Calculated properties

Within r2SCANh, rhombohedral RaMoF₆ (R3̄m) (+1% biaxial strain in the (11-20) plane) is found to have a calculated band-gap energy of 1.7 eV.

Within SevenNet-0 (machine-learned potential), Mg4Rh2IrAu (R-3m) is found to have a formation energy from the elements of -0.5 eV/atom.

Within DFT-HSE06, trigonal Cd₃Se₂Te (P3m1) is found to have a calculated lowest direct band-gap energy E_dir of 0.958 eV and a direction-averaged hole mass mh (harmonic mean) of 0.265 m_0.

trigonal InGeTe₃ (P3̄1m) was studied in N12-SX, where its calculated lowest direct band-gap energy E_dir equals 1.268 eV.

orthorhombic carbon diselenide (Pbcn) (at 3 GPa) was studied in MACE-MPA-0 (machine-learned potential) (remark: doubtful: it includes the strain energy of another functional's geometry), where its enthalpy relative to the P42/mnm phase equals 2.52 meV per atom.

Nb3VAu2 (P1) was studied in HISS (remark: doubtful: it includes the strain energy of another functional's geometry), where its relative energy vs. Amm2 ordering equals 14.44 meV per atom.

Within r2SCAN+D3(BJ), Zr3TaNb8 (R3m) (+1% biaxial strain in the (10-10) plane) is found to have a volume per atom of 19 Å^3/atom.

Within DFT-PBEsol, tetragonal HfIrSb (P4̄2m) is found to have a volume per atom of 21 Å^3/atom.

tetragonal PtCu₃Al₄ (P4/mmm) was studied in rMS-RPBEl (remark: doubtful: it includes the strain energy of another functional's geometry), where its formation energy from the elements equals -0.4 eV/atom.

Within DFT-r2SCAN, monoclinic RhAg₃Cu₄ (P2/m) (+2.4% biaxial strain in the (001) plane, other dimensions held) is found to have a density of states N(E) averaged over approximately EF ± 0.2 eV of 0.486 states/eV per atom, a strain energy per atom of 15.71 meV per atom and an average in-plane stress (σxx + σyy)/2 (tensile > 0) of 6.869 GPa.

monoclinic Sc₄Pd₃Au (Pm) was studied in DFT-HSE06, where its density of states N(E) averaged over approximately EF ± 0.2 eV equals 0.510 states/eV per atom.

Within DFT-PBEsol, trigonal CsCaBiBr₆ (P3̄1m) is found to have an electron effective mass m* of 1.02 m_0.

Within HISS, cubic Ba₄Pt (Pm3̄m) is found to have a calculated band-gap energy of 0.0 eV.

Within DFT (LDA), TiCu3 (Fm-3m) is found to have a density of states N(E) averaged over approximately EF ± 0.2 eV of 0.774 states/eV per atom and an average electron speed at the Fermi level of 3.259 10⁵ m/s.

Within DFT-PBEsol, Zr3Ta4C7 (R3m) (-4.5% biaxial strain in the (0001) plane) is found to have a density of states N(E) averaged over approximately EF ± 0.4 eV of 0.264 states/eV per atom, a strain energy per atom of 95.67 meV per atom and an average in-plane stress (σxx + σyy)/2 (tensile > 0) of -30.83 GPa.

alpha2-trititanium aluminide (-0.5% biaxial strain in the (11-20) plane) was studied in DFT-HSE06, where its calculated band-gap energy equals 0.0 eV. When unstrained Ti3Al (P63/mmc) is measured, the band gap is 0 eV (metallic, no gap).